{"compound": "NaCu3Hf2O6", "space_group": "C2/m", "method": "hybrid DFT (HSE06)", "atomic volume [A^3/atom]": 13.7}
{"compound": "Bi2CuNd", "space_group": "P4/nmm, no. 129", "method": "r²SCAN+rVV10", "K0 [GPa]": 69}
{"compound": "Cu2BeSiTe4", "space_group": "Pc", "system": "(110) surface", "method": "r²SCAN+rVV10", "surface energy [J/m2]": 0.44}
{"compound": "RbTaO3", "space_group": "R3m", "method": "hybrid DFT (HSE06)", "computed band-gap energy [eV]": 4.01}
{"compound": "Re6Hf2Y", "space_group": "Cmcm, no. 63", "method": "DFT (r2SCAN)", "density ρ [g cm⁻³]": 16.40, "decomposition energy (negative if stable) [meV/atom]": 10, "atomisation energy per atom [eV atom⁻¹]": 7.26, "electronic DOS g(EF) [per eV per atom]": 0.67}
{"compound": "Tc2CrCa2O12", "space_group": "P2_1, no. 4", "method": "DFT (r2SCAN)", "particle elongation (Gibbs–Wulff construction)": 1.04, "average surface energy of the equilibrium crystal shape [J/m2]": 0.29, "5 nm particle formation energy [eV atom⁻¹]": -2.078, "equilibrium morphology sphericity": 0.88}
{"compound": "LiNi2AlO6", "space_group": "C2/m", "method": "r²SCAN+U+rVV10", "net spin moment [μ_B/atom]": 0.00}
{"compound": "ZnCu4Ni", "space_group": "P-6, no. 174", "method": "DFT (r2SCAN)", "density ρ [g cm⁻³]": 9.10, "decomposition energy (negative if stable) [meV/atom]": 38, "atomisation energy per atom [eV atom⁻¹]": 3.66, "electronic DOS g(EF) [per eV per atom]": 0.40}
{"compound": "MgTe", "space_group": "Fm-3m, no. 225", "method": "DFT (r2SCAN)", "E_f [eV atom⁻¹]": -0.99, "observed": "MgTe (wurtzite, P63mc): formation enthalpy -209.3 kJ/mol (298 K)"}
{"compound": "Cu8Ca7LiO16", "space_group": "Cm, no. 8", "method": "hybrid DFT (HSE06)", "atomic volume [A^3/atom]": 11.7}
{"compound": "Zr2GeO6", "space_group": "C2/c, no. 15", "method": "DFT-PBEsol", "computed band-gap energy [eV]": 3.90}
{"compound": "KMo3Si6N12", "space_group": "P-62m", "method": "r²SCAN+rVV10", "K0 [GPa]": 75}
{"compound": "IrNbTa", "space_group": "Cmm2, no. 35", "method": "DFT (r2SCAN)", "net spin moment [μ_B/atom]": 0.00}
{"compound": "WMoO6", "space_group": "P-1", "system": "(001) surface", "method": "r²SCAN+U+rVV10", "valence band maximum below the vacuum level [eV]": 8.15}
{"compound": "TlSb3N36", "space_group": "P1, no. 1", "method": "DFT (r2SCAN)", "electronic contribution to the dielectric constant from r2SCAN": 4.46}
{"compound": "Hf5N4", "space_group": "I4/m, no. 87", "method": "DFT (r2SCAN)", "atomic volume [A^3/atom]": 12.8}